First-principles data

According to r2SCAN, orthorhombic TiRhPdCu in Pmmm has a volume of 13.7 Å³ per atom.